Computed values

- Al6PAs5 (space group #6), -1.5% (001) biaxial strain: rSCAN hole mass (harmonic mean over directions) 0.286 m_e
- AlB3N4 (space group Pmm2), at 8 GPa: PBE+D3(BJ) (remark: doubtful) hole mass (harmonic mean over directions) 1.163 m_e